{"compound": "a Si dangling bond (backed by two O and one Si) near the interface of SiO2 on Si(001) (model 2)", "system": "0.9 Å into the amorphous SiO2 from interface 1, total charge 0, reaction: Si-F → bare Si + F in a nearby bond", "method": "HISS + transition-state theory with a kT/h prefactor", "remark": "one path at one site in one model; a route with other bond changes is lower; not checked against measurements", "log10 of the forward rate per second (at 125 °C)": -28.6, "log10 of the forward rate per second (at 400 °C)": -11.4}